Calculated properties

Task: estimate the PBEsol+DMFT result for a manganese dopant on a chromium site (site 1 of 2) in calcium chromium fluoride (CaCrF5) in C2/m (sublattice concentration 1/4).
Answer: long-time d-shell moment in the paramagnet (maximum over sites) 3.913 μB and maximum instantaneous local moment of a d shell 3.957 μB

Task: estimate the DFT (LDA) result for Sc5In4Ga intermetallic in P4/mmm (remark: doubtful: it includes the strain energy of another functional's geometry).
Answer: ΔE_f -0.55 eV per atom